Computed values

Compound; System; Method; Remark; Smallest-magnitude principal value of the ⁶⁹Ga hyperfine tensor [MHz]; ⁶⁹Ga A-tensor eigenvalue of intermediate magnitude [MHz]; ⁶⁹Ga principal hyperfine coupling constant (largest in magnitude) [MHz]
wurtzite gallium(III) nitride; gallium monovacancy, charge -2, spin 1/2, about Cs symmetry, nucleus: Ga with 4 N at 1.95 to 1.96 Å, 3.49 Å from the atom with the most spin; DFT-HSE06; the isotropic part lacks core polarization; -6.42; -7.63; -8.00
beta-gallia; substitutional sodium on the gallium site, charge -1, spin 1/2, on the Ga site with 6 O at a mean 2.00 Å, about C1 symmetry, nucleus: Ga with 6 O at 1.94 to 2.07 Å, 4.45 Å from the atom with the most spin; DFT-HSE06; the isotropic part lacks core polarization; -4.73; -6.91; -7.16